Calculated properties

1. zinc-blende Si<sub>0.5</sub>Ge<sub>0.5</sub> (F-43m), Co at the Si position (Co<sub>Si</sub>), ordered compound, not a random alloy, M<sub>tot</sub>(q = -1) = 2 μB, M<sub>tot</sub>(q = -2) = 3 μB: HISS (remark: such values missed their lab check) emission width at 0 K (electron capture at charge -1) 0.12 eV